First-principles data

gas-phase cleavage of the parent ion MoO2ClI⁺ into the fragment ion MoO2Cl⁺ and atomic I was studied in ωB97M-V//ωB97X-D3(BJ) (remark: not checked against measurements; includes a large, rough spin-orbit shift), where its dissociation energy at 0 K equals 2.05 eV.